1. a-InGaZnO4 model prepared by cooling at 270 K/ps, In atom (neighbours O at 2.01, 2.13, 2.15 and 2.20 Å; H at 1.88 Å; nearest metal Ga at 3.07 Å; 1.88 Å from the defect) at an O vacancy holding one H (charge -1; as H on metal; the missing O was bonded to 2 In and 1 Zn; nearest metals In at 1.9 Å, In at 2.0 Å, In at 2.6 Å, Ga at 3.2 Å and Ga at 3.3 Å): DFT (r2SCAN) (remark: such values missed their lab check, which had only other elements; a learned potential made the glass; metals trap two of the electrons, and in HSE06 such forms are almost never as stable as charge +1; includes a lasting rearrangement of the glass) ¹¹⁵In quadrupole coupling C_Q (eQV_zz/h) -221 MHz, asymmetry parameter η of the electric field gradient tensor 0.62